Within r²SCAN, tetragonal Ti2OsO6 [P42/mnm, #136] is found to have a volume of 11 Å³/atom. Within HSE06 with spin-orbit coupling where it matters, at 300 K, hexagonal Sc2Ga4O9 [P63/mcm, #193] is found to have a density-of-states mass of the electrons in HSE06 of 0.35 mₑ. The (010) face of orthorhombic BaPtIn2 [Cmcm, #63] was studied in r²SCAN, where its surface energy equals 0.6 J/m2. Within r²SCAN, orthorhombic ScGe [Pnma, #62] is found to have a volume of 19 Å³/atom. Within r2SCAN+U, rhombohedral BeCo2Al6O12 [R-3m, #166] is found to have a largest atomic moment of 2.48 μB and a lead of parallel spins over the best other order of -9 meV per magnetic atom. tetragonal CsSc2ThTe2 [P4/mmm, #123] was studied in r²SCAN, where its density equals 6.42 g/cm³, its energy above competing phases equals 60 meV/atom, its cohesive energy equals 4.15 eV/atom and its states at Fermi level equals 0.65 per eV per atom. cubic B3P [Pa-3, #205] was studied in r²SCAN, where its shear modulus equals 97 GPa and its Young's modulus equals 239 GPa. Within r2SCAN+rVV10, 2H-WTe2 [P63/mmc, #194] (remark: with spin-orbit coupling) is found to have an energy above competing phases of 45 meV/atom.